CdGeBi2 (P-4m2) was studied in GGA-PBE, where its E_form equals 0.15 eV per atom.
Within vdW-DF, hexagonal NbWSe2Te2 (P-6m2, No. 187) (remark: doubtful: it includes the strain energy of another functional's geometry) is found to have an E_form of -0.32 eV per atom.